First-principles data

GdRu2B2 (Fddd), (010) surface, 4.4 Å film by HSE06 hybrid DFT => total magnetic moment per atom 1.40 Bohr magnetons per atom
Mn2Co3Si (Cmmm) by HSE06 hybrid DFT => total magnetic moment per atom 1.66 Bohr magnetons per atom
monoclinic InMnI3 (C2/m, #12), (110) facet, 8.5 Å film by HSE12 (remark: not the ground state) => total magnetic moment per atom 1.00 Bohr magnetons per atom
tetragonal PuPt2Si2 (P4/nmm, #129), (100) facet, 8.4 Å film by SOGGA (remark: not the ground state) => total magnetic moment per atom 1.04 Bohr magnetons per atom